First-principles data

Within PET-OMat-S (machine-learned potential), a (0 0 1)-oriented surface of HfTa2Ge2Si4 [C222] (film thickness 13.4 Å) is found to have a surface energy of 2.05 J/m².
Within DFT-LDA, a (0 0 1)-oriented surface of hafnium oxide [Pbca] (film thickness 15.3 Å) (remark: doubtful: it includes the strain energy of another functional's geometry) is found to have a surface energy of 1.93 J/m².
Within PET-MAD-S 1.6+D3(BJ) (machine-learned potential), a (11-20)-oriented surface of Ga3PAsSb [P3m1] (film thickness 6.2 Å) is found to have a surface energy of 0.79 J/m².
Within revPBE+D3(BJ), a (0 0 1)-oriented surface of rock salt lithium bromide (film thickness 13.5 Å) is found to have a surface energy of 0.43 J/m².